{"compound": "clean CoSi2(111) with the surface stacking sequence Si/Co/Si", "system": "N atom (bonded to 2 N, and to Co of the surface) of intact adsorbed benzotriazole, coverage 0.91 per nm²", "method": "r2SCAN+rVV10", "shortest N–N bond [Å]": 1.33, "max. N-N bond distance [Å]": 1.34, "interatomic distance of the N-Co bond (adsorbate to substrate) [Å]": 1.87, "z − z(top heavy atom of the adsorbate-free surface) [Å]": 1.4}